## the gas-phase reaction CoCp(CO)2 + C6H5OH → Co(OC6H5)(CO)2 + CpH, second reactant: a molecular model of a phenolic hydroxyl; surface modeled: an oxidised carbon mask, or a resist
ωB97M-V//ωB97X-D3(BJ) results
remark: not checked against measurements; part of the path wasn't followed, so the barrier may be higher
H(TS) − H(separated reactants) at 298 K on the singlet (S = 0) surface: 138.9 kJ/mol